Compound	Space group	System	Theory	Remark	Result	observed
(010)-oriented orthorhombic LaNiAu₂ surface	Cmcm	14.6 Å film	r²SCAN	-	WF 2.60 eV	-
2H-NbS2	P63/mmc	Sr substituting for Nb, 1 in 8	r²SCAN+D3(BJ)+SOC	doubtful: the cells may differ in a second way, such as a distortion that only some of them made, so their differences needn't come from the stated change	N(E) within ~0.4 eV of EF 0.558 states/eV per atom	-
rhombohedral Li₈IrO₆	R3̄	-	r²SCAN	-	cell length a 5.387 Å; c-axis length 14.91 Å	a = 5.415, c = 15.058 Å (Li8SnO6 type)
3R-TaSe2	R3m	Bi substituting for Ta, 11.1% Bi	r²SCAN+D3(BJ)	-	cell length a 3.516 Å; c-axis length 19.31 Å; average distance from the dopant site to its 6 nearest neighbors 2.822 Å; per-atom volume change ΔV/V0 3.998 %	-
Cu2GeSSe2	Cmc21	-	HSEsol+SOC	-	theoretical E_gap 1.03 eV	-
(112̄0)-oriented rhombohedral SrCrF₆ surface	R3̄m	7.1 Å film	HSE06	-	theoretical E_gap 3.21 eV	-
K2ScInO4	P2/m	S substituting for O (next to 2 In and 1 Sc), 1 in 16	PBEsol	-	theoretical largest gap near EF 2.741 eV; theoretical E_LUMO − E_HOMO 2.741 eV	-
trigonal SrSiVBiO₈	P3	-	GW (G0W0 from HSE06)	-	theoretical E_gap 3.72 eV	-
VTe2	R3m	sheet, 4 layers	vdW-DF2	-	magnetic moment per atom 0.31 Bohr magnetons per atom	-
(100)-oriented monoclinic Ga₄Al₂AsSb₅ surface	C2	12.8 Å film	r²SCAN	-	VBM depth below vacuum 4.88 eV	-
(110)-oriented tetragonal V₅Cr₄Ni surface	P4/mmm	6.1 Å film	r²SCAN	-	mean NN distance 2.426 Å; distance between the top and bottom atomic planes of the slab 4.080 Å; minimum interatomic distance 2.384 Å	-
tetragonal Ta₈V₃Mo	I4mm	-	r²SCAN	-	N(E) within ~0.4 eV of EF 1.298 states/eV per atom; ΔE_mix vs. P4/mmm Ta₂Mo and P4/mmm Ta₂V -0.218 meV atom⁻¹	-